We ran HSE03 on the (100) surface of Nb3Ge2 [P4/mbm] (10.2 Å film) and found that its calculated band gap is 0.0 eV.
When TiAg₈ [I4/mmm, no. 139] is calculated with HSE06, the calculated band gap is 0.0 eV.
When Sr₄Zn [I4/mmm, no. 139] is calculated with LDA, the calculated band gap is 0.0 eV.
When the (100) surface plane of LaRu₂Ge₂ [I4/mmm, no. 139] (4.3-Å-thick slab) is calculated with HSE12s, the calculated band gap is 0.0 eV.
When Pd₅Zn₆ [C2/m, no. 12] is calculated with HSE06, the calculated band gap is 0.0 eV.
We ran HSE06 on In₃GaAl₂P₃Sb₂As [R3, no. 146] and found that its calculated band gap is 0.3 eV.
We ran r2SCANh on Sc₄Ga₂Ge₃O₁₅ [Cc, no. 9] and found that its calculated band gap is 5.3 eV.
We ran PBEsol on EuFCl [P4/nmm, no. 129] and found that its calculated band gap is 0.5 eV.
When tetragonal CaTiO₃ [I4/mcm, no. 140] is calculated with rSCAN, the calculated band gap is 2.8 eV. When CaTiO3 (Pnma) is measured, the band gap is 3.5 eV (powder).
We ran HISS on TeO₂ [Ima2, no. 46] and found that its calculated band gap is 4.6 eV. Measurements on TeO2 (amorphous) find an optical gap of 3.37 eV.
When LaRh [P2₁/m, no. 11] is calculated with optB88-vdW, the calculated band gap is 0.0 eV.
We ran r2SCAN+SOC on the (10-10) surface plane of La₃RhAl₃Sn₂ [P-62m, no. 189] (12.9-Å-thick slab) and found that its calculated band gap is 0.0 eV.